First-principles data

When orthorhombic lead tin selenide PbSn3Se8 (Cmmm) is calculated with DFT-PBEsol, the heat of formation is -0.07 eV per atom. We ran DFT (LDA) on L10 NiCu (uniaxial [110] strain of -1%) and found that its mean ε_trans is 0.428 %. We ran rigid-ion Morse (force field) on MgZn2O3 (Cm) and found that its volume is 11.8 A^3/atom. When cubic MgZnIn4N4F4 (F-43m) is calculated with SevenNet-0 (machine-learned potential) (remark: without LO-TO splitting), the highest phonon wavenumber at q = 0 (without LO–TO splitting) is 555 cm^-1. We ran rev-vdW-DF2 on cubic intermetallic Li2IrZn (F-43m) and found that its density of states N(E) averaged over approximately E_F ± 0.2 eV is 0.317 states/eV per atom and its Fermi-surface average of v_F is 5.871 10⁵ m/s. We ran MACE-MPA-0+D3(BJ) (machine-learned potential) on monoclinic copper gallium bromide CuGaBr4 (P2/m) and found that its min. optical phonon freq. at Γ (imag. as negative) is 43.49 cm^-1. We ran DFT-PBEsol on D022 titanium trialuminide and found that its density of states N(E) averaged over approximately E_F ± 0.2 eV is 0.436 states/eV per atom, its Fermi-surface average of v_F is 4.599 10⁵ m/s, its isotropically averaged Drude plasma energy is 4.224 eV, its free-carrier plasma energy in the ab plane is 4.346 eV, its c-axis Drude plasma frequency is 3.969 eV and its ρ × λ (directional average) is 14.47 10⁻¹⁶ Ω m². We ran PET-OMat-S (machine-learned potential) on PtCu2Al (R-3m) (remark: without LO-TO splitting) and found that its highest phonon wavenumber at q = 0 (without LO–TO splitting) is 310 cm^-1. We ran RPBE on a 2D slab of Zr4S5Se3 (in-plane strain: +1.6%, biaxial) and found that its EA is 5.10 eV. We ran MACE-MPA-0 (machine-learned potential) on hexagonal nickel molybdenum silicide Ni6MoSi6 (P6/mmm) (-1.2% equibiaxial strain in (0001)) and found that its volume is 11.5 A^3/atom. When tetragonal potassium tetrafluoroscandate (I-4m2) is calculated with PBEsol+SOC, the orientationally averaged effective hole mass (harmonic average) is 4.002 m0. When La3Co2Ni11Si2 (Cmmm) is calculated with DFT-PBE, the volume is 14.4 A^3/atom. We ran DFT-r2SCAN on a 2D slab of boron nitride (in-plane strain: -1%, biaxial) and found that its ionisation energy is 5.99 eV. When hexagonal barium strontium vanadium sulfide BaSrV2S6 (P-6m2) is calculated with DFT-PBEsol, the total magnetic moment per atom is 0.14 μB/atom. We ran PET-OMat-S (machine-learned potential) on rhombohedral lithium tantalum niobium sulfide Li2TaNbS6 (R3) (remark: without LO-TO splitting) and found that its highest phonon wavenumber at q = 0 (without LO–TO splitting) is 441 cm^-1. We ran RPBE+D3 on InAg7O4 (C2/m) and found that its density of states N(E) averaged over approximately E_F ± 0.4 eV is 0.086 states/eV per atom. We ran DFT-PBEsol on cubic magnesium nickel chromium oxide MgNiCr4O8 (F-43m) (+2.4% equibiaxial strain in (111)) (remark: doubtful: a reported test of magnetic order or of stability may not show what is said of it) and found that its max. atomic spin moment m_s is 2.345 μ_B. We ran PBE+D3(BJ) on trigonal hafnium disulfide (P-3m1) (fixed PtS2 cell) and found that its density of states N(E) averaged over approximately E_F ± 0.2 eV is 0.090 states/eV per atom. We ran PET-OMat-S (machine-learned potential) on monoclinic Mg5HgSTe5 (Cm) (remark: without LO-TO splitting) and found that its highest phonon wavenumber at q = 0 (without LO–TO splitting) is 296 cm^-1. When rhombohedral intermetallic Li4PdCdAl2 (R3m) is calculated with PET-OMAD-S (machine-learned potential), the Voigt–Reuss–Hill shear modulus is 28.95 GPa, the Young's modulus E in the Hill approximation is 74.06 GPa, the single-crystal elastic constant C11 is 110.9 GPa, the single-crystal elastic constant C12 is 35.62 GPa, the single-crystal elastic constant C13 is 22.60 GPa and the single-crystal elastic constant C33 is 119.6 GPa. When monoclinic Pd2Ni6GeSi7 (Pm) (uniaxial [010] strain of -1.5%) is calculated with MACE-MPA-0 (machine-learned potential), the volume is 12.9 A^3/atom. We ran PBE+U on trigonal sodium vanadium oxide Na5V2O6 (P-31m) and found that its max. atomic spin moment m_s is 1.290 μ_B. We ran DFT-PBEsol on tetragonal titanium niobium oxide TiNbO4 (I-4m2) and found that its total magnetic moment per atom is 0.09 μB/atom. When rhombohedral thallium gold phosphide TlAuP2 (R3m) is calculated with BLYP, the density of states N(E) averaged over approximately E_F ± 0.2 eV is 0.614 states/eV per atom and the Fermi-surface average of v_F is 5.795 10⁵ m/s.